Calculated properties

Q: What does r2SCAN+rVV10 give for Ba3Ti2SnO9 (P-3m1)?
A: The binding energy of a hydrogen-like acceptor is 2.41 meV, the orbital radius of a hydrogen-like acceptor is 21.9 Å and the static permittivity that screens a point charge is 147.5.